Simulation summary

[PW91] B2 TiPt: density of states within about 0.2 eV of the Fermi level = 1.437 states/eV per atom, mean Fermi velocity = 3.868 10⁵ m/s